First-principles data

LAK gives B2CSe (P3m1) an electron effective mass of 0.97 m₀.